DFT results

1. amorphous SiBCN with 8 at.% H (Si28B24N54C8H10 model), reaction B-C + CH3OH → B-OCH3 + H-C of one molecule with one B-C bond, at one 1.65 Å bond picked for a low transition state, with the attacked B bonded to 2 N and 1 C, and the leaving C to 3 B and 1 Si at angles of 103°, 113° and 117° to the bond, in the product: r2SCAN+rVV10 (remark: the glass is a bond-switching model) distance of the departing carbon atom from the attacked boron atom 3.06 Å, distance between the attacked B and the O of the molecule 1.36 Å, distance between the O of the molecule and the transferred H 2.83 Å, C···H distance (leaving atom to transferred atom) 1.09 Å